Calculated properties

| Compound | Space group | Method | Result |
|---|---|---|---|
| KEuCuH4 | P2_1/m, no. 11 | r2SCAN | distance to the next valence band of its spin 0.00 eV; distance to the valence top of the other spin 1.78 eV |
| Na2YPuO6 | R3, no. 146 | r2SCAN | distance to the next valence band of its spin 0.01 eV |
| La2EuS4 | I-42d, no. 122 | r2SCAN | distance to the next valence band of its spin 0.00 eV; distance to the valence top of the other spin 2.13 eV |
| NpPO4 | P2_1/c, no. 14 | r2SCAN | distance to the next valence band of its spin 0.00 eV |
| Li4Y3USe8 | R-3m, no. 166 | r2SCAN | distance to the next valence band of its spin 0.00 eV |
| Cs2NbCl6 | I4/mmm | r2SCAN+rVV10 | distance to the next valence band of its spin 2.39 eV |
| K3Mn2Br2F5 | I4/mmm, no. 139 | r2SCAN+U | distance to the next valence band of its spin 0.00 eV |
| Rb3PuF7 | Cm, no. 8 | r2SCAN | distance to the next valence band of its spin 0.00 eV; distance to the valence top of the other spin 1.89 eV |
| CuGeF6 | P-1, no. 2 | r2SCAN | distance to the next valence band of its spin 0.81 eV |
| SrPd2F8 | C2/m | r2SCAN | distance to the next valence band of its spin 0.00 eV |
| PrGdCu2O2S2 | P4mm, no. 99 | r2SCAN | distance to the next valence band of its spin 0.00 eV |
| Li2CaNpS4 | I-4m2, no. 119 | r2SCAN | distance to the next valence band of its spin 0.11 eV |
| CoPuBr6 | C2/m, no. 12 | r2SCAN+U+rVV10 | distance to the next valence band of its spin 0.00 eV |
| NaV2O5 | Pmmn, no. 59 | r2SCAN+U | distance to the next valence band of its spin 0.00 eV |
| RbUBr5 | C2/c, no. 15 | r2SCAN+U | distance to the next valence band of its spin 0.01 eV |
| CoB2O4 | C2/c, no. 15 | r2SCAN+U | distance to the next valence band of its spin 0.22 eV |
| Cu3TiO4 | P2/m, no. 10 | r2SCAN+U | distance to the next valence band of its spin 0.00 eV |
| Nd2OsO5 | I4/m, no. 87 | r2SCAN | distance to the next valence band of its spin 0.87 eV |
| Tl3Fe2S4 | Pnma, no. 62 | r2SCAN | distance to the next valence band of its spin 0.00 eV |
| V3Si2O5(OH)4 | P31m, no. 157 | r2SCAN+U+rVV10 | distance to the next valence band of its spin 0.24 eV |
| K2NpPu2S6 | C2/m, no. 12 | r2SCAN+rVV10 | distance to the next valence band of its spin 0.03 eV |
| ZnMnSnO4 | Imma, no. 74 | r2SCAN+U | distance to the next valence band of its spin 0.00 eV |
| RbNpI2Br6 | P-1, no. 2 | r2SCAN+rVV10 | distance to the next valence band of its spin 0.00 eV |
| double perovskite Sr2TbRuO6 | - | r2SCAN | distance to the next valence band of its spin 0.13 eV |
| Ag2MnSnTe4 | I-42m | r2SCAN+rVV10 | distance to the next valence band of its spin 0.01 eV |
| CuHf2F11 | C2/c, no. 15 | r2SCAN | distance to the next valence band of its spin 0.00 eV; distance to the valence top of the other spin 0.03 eV |
| RbNa2UBr6 | R3, no. 146 | r2SCAN+U | distance to the next valence band of its spin 0.00 eV; distance to the valence top of the other spin 2.38 eV |
| NaLa2RuO6 | P21/c | r2SCAN | distance to the next valence band of its spin 0.07 eV |
| Rb2K2PdO4 | C2/m, no. 12 | r2SCAN | distance to the next valence band of its spin 0.25 eV |
| WBr2Cl2 | C2/m, no. 12 | r2SCAN+U+rVV10 | distance to the next valence band of its spin 0.11 eV |
| Ag3P2O7 | Imma, no. 74 | r2SCAN | distance to the next valence band of its spin 0.19 eV |
| Na2Rh2NpS6 | C2/m | r2SCAN | distance to the next valence band of its spin 0.12 eV |